With r2SCAN meta-GGA, we obtain for VNbC2 (space group R-3m, No. 166) a volume of 10 Å³/atom.
Calculations on CdZnGe4O10 (space group Amm2, No. 38) with DFT (PBEsol) yield a volume of 11 Å³/atom.
Calculations on strontium cerium oxide (SrCeO3) (space group P3m1, No. 156) with PBEsol+U yield a volume of 15 Å³/atom.
With DFT (PBEsol), we obtain for Au2CuSn3 (space group R-3c, No. 167) a volume of 21 Å³/atom.